DFT results

Within DFT (LDA), a neutral V_In center in a sheet of GeIn₂Te₄ (28-atom cell, from the pure elements) (remark: doubtful: it includes the strain energy of another functional's geometry) is found to have a formation energy E_f of 2.4 eV. Within DFT (PBE), a neutral V_Ga center in GaIn₂Sb₃ (P3m1) (24-atom cell, from the pure elements) is found to have a formation energy E_f of 2.1 eV. Within DFT (PBEsol), a neutral V_Al center in ordered In₀.₅Al₀.₅Sb (R3m) (28-atom cell, from the pure elements) (remark: doubtful) is found to have a formation energy E_f of 2.4 eV. Within MACE-MPA-0 (machine-learned potential), a neutral V_W center (site 1 of 2) in ordered W₀.₇₅Mo₀.₂₅Se₂ (P-6m2) (36-atom cell, from the pure elements) (remark: doubtful: it includes the strain energy of another functional's geometry) is found to have a formation energy E_f of 2.8 eV. A neutral V_N center in Ge₃N₄ (I-43d) (28-atom cell, N-rich) was studied in SevenNet-l3i5 (machine-learned potential), where its formation energy E_f equals 1.7 eV. A neutral V_Rh center in B2 RhSc (32-atom cell, Rh-rich) was studied in r²SCAN+D3(BJ)-ATM, where its formation energy E_f equals 2.6 eV. A neutral V_O center in CeLi₈O₆ (R-3) (30-atom cell, from the pure elements) was studied in DFT (PBEsol), where its formation energy E_f equals 6.2 eV. Within PET-OMat-S (machine-learned potential), a neutral H interstitial in HfZrTi2O8 (P2) (36-atom cell, from the pure elements) is found to have a formation energy E_f of 0.2 eV. A neutral V_Sb center in AsGa₃PSb (P3m1) (24-atom cell, from the pure elements) was studied in DFT (LDA) (remark: doubtful: it includes the strain energy of another functional's geometry), where its formation energy E_f equals 2.3 eV. A neutral V_Al center in SC16 AlAs (32-atom cell, Al-rich) was studied in DFT (PBEsol), where its formation energy E_f equals 2.7 eV. A neutral Fᵢ center in ordered Na₀.₅Li₁.₅S (Fd-3m) (24-atom cell, from the pure elements) was studied in DFT (r2SCAN), where its formation energy E_f equals -1.9 eV. Within DFT (r2SCAN), a neutral Ta_Ag center in AgCu₃Ta₂ (P3m1) (24-atom cell, from the pure elements) is found to have a formation energy E_f of 1.3 eV.